First-principles data

We ran PBEsol on the band of the Si-N stretch of NH bonded to Hf and Si (mixed with the motion of the slab's own bonds; one mode per cell) at the reacting site after the step N-H* + HfCl4 → N-HfCl3* + HCl on α-cristobalite SiO2(101) with 4.9 NH2 per nm² (1.6 nm² cell) (remark: not checked against measurements; one of several forms of this termination; the product may have lower forms) and found that its per-cell infrared absorption intensity for light polarized normal to the surface is 100 km/mol.